{"compound": "RbAu3S2", "space_group": "C2/m, No. 12", "system": "under uniaxial strain of -2.25% in the [010] direction", "method": "r²SCAN", "longest distance from S to its first shell of neighbours [Å]": 2.319, "mean transverse strain [%]": 0.262}
{"compound": "LiCo6In3Sb3", "space_group": "P-6m2, No. 187", "method": "r²SCAN", "density of states within about 0.4 eV of the Fermi level [states/eV per atom]": 0.673}